{"compound": "interstitial O in amorphous In-Ga-Zn oxide (In:Ga:Zn = 4:2:3)", "system": "at a site where it rests at charge 0 as a peroxide ion, with O bonded to In at 2.14 Å, In at 2.25 Å, In at 2.34 Å, and O bonded to In at 2.15 Å, Fermi level at the conduction band minimum, against ½O2", "method": "HISS", "remark": "a learned potential made the glass; not checked against measurements, and a related check on crystals missed; one site in one model; includes a lasting rearrangement of the glass", "formation energy (charge -2) [eV]": -1.26}
{"compound": "gas-phase silylation NiCp(NO) + SiH4 → Ni(SiH3)(NO) + CpH", "method": "transition-state theory with Eckart tunneling on ωB97M-V//ωB97X-D3(BJ)", "remark": "not checked against measurements; spin-contaminated", "log10 of the reaction probability per collision (100 °C, high-pressure limit)": -24.9, "log10 of the reaction probability per collision (200 °C, high-pressure limit)": -20.1, "log10 of the reaction probability per collision (300 °C, high-pressure limit)": -16.9, "log10 of the reaction probability per collision (400 °C, high-pressure limit)": -14.7}
{"compound": "rearranged form of amorphous SiO2 with OH, then modified (added HCl: 1.4 per nm²)", "system": "recoil ejection of SiCl(OH) from the surface, kick along the outward normal to the group SiCl(OH) as a whole, which has 2 Si-O bonds to the surface and whose Si lies 2.65 Å below the highest atom, 1.45 nm² cell at 0 K", "method": "r²SCAN", "remark": "a learned potential made the glass", "mean length of its Si-O bonds to the surface (before the kick) [Å]": 1.62, "Si-O bond length within the group (before the kick) [Å]": 1.61, "Si-Cl bond length within the group (before the kick) [Å]": 2.03, "O-H bond length within the group (before the kick) [Å]": 0.99, "total Bader charge of the group (before the kick) [e]": 1.60, "Bader charge of the kicked Si (before the kick) [e]": 3.16}
{"compound": "Ru", "space_group": "P63/mmc", "system": "in biaxial tension in (11-20), equal strains in the plane, free along its normal", "method": "r²SCAN", "mean in-plane true stress (at 0.8% biaxial strain) [GPa]": 5.50, "mean in-plane true stress (at 2% biaxial strain) [GPa]": 13.2, "mean in-plane true stress (at 4% biaxial strain) [GPa]": 24.1, "mean in-plane true stress (at 6% biaxial strain) [GPa]": 32.8}
{"compound": "hydroxylated α-Al2O3(0001), with 15.3 bridging OH per nm²", "system": "band of the bend of CH bonded to two C and Hf (mixed with the C-C stretch of CH bonded to two C; C-C stretch of CH3 bonded to C; the 3rd highest in wavenumber of 8 such; one mode per cell) at the reacting site after the step O-H* + Hf(MeCp)2Me(OMe) → O-Hf(MeCp)2(OMe)* + CH4, 1.4 nm² cell", "method": "PBEsol", "remark": "not checked against measurements; the product may have lower forms; rough, from few k-points", "infrared intensity (per cell, summed over both in-plane directions) [km/mol]": 4.9}
{"compound": "Si3H8/C54-TiSi2(111) (Si termination, CH3 precoverage 10.3 nm⁻²)", "system": "in-plane cell area 1.36 nm²", "method": "rev-vdW-DF2", "remark": "the surface itself rearranges; it may split as it lands; the layer has a lower arrangement that the search missed; may include a further rebuilding of the surface", "net Bader charge on the adsorbate [e]": 0.00, "work function change on adsorption [eV]": -0.01, "highest harmonic wavenumber of the adsorbate [cm-1]": 2164}
{"compound": "hydroxylated monoclinic HfO2 (-111) with terminal and bridging OH densities of 2.3 and 2.3 nm⁻²", "system": "recoil ejection of Hf from the surface, kick along the outward normal to the Hf atom, which has 6 Hf-O bonds to the surface and lies 2.28 Å below the highest atom, 1.31 nm² cell at 0 K, one trajectory after a recoil of 22.24 eV, the departing fragment being the kicked atoms with any ligands that hung on them, less any that have broken away", "method": "r2SCAN molecular dynamics", "remark": "may be off, as the trajectory didn't conserve energy well", "force pulling the departing fragment back (at 109.3 fs) [eV/Å]": 2.80, "force pulling the departing fragment back (at 136.3 fs) [eV/Å]": 1.12, "force pulling the departing fragment back (at 167.8 fs) [eV/Å]": -0.24, "force pulling the departing fragment back (at 200.17 fs) [eV/Å]": -0.97, "force pulling the departing fragment back (at 234.15 fs) [eV/Å]": 1.72, "force pulling the departing fragment back (at 273.15 fs) [eV/Å]": -1.51}
{"compound": "(111) face of bare nickel", "system": "ordered monolayer of the phosphonic acid C11H23O3P (R-PO(OH)2 → RPO3H* + ½ H2, R = undec-10-enyl), grafting density 3.85 molecules/nm², 1 per simulation cell", "method": "r2SCAN+rVV10 on rev-vdW-DF2 geometries", "remark": "not checked against measurements", "reaction energy per molecule (from the uncoated surface and the gas, negative if favourable) [eV]": -2.63, "work function of the uncoated surface [eV]": 5.00}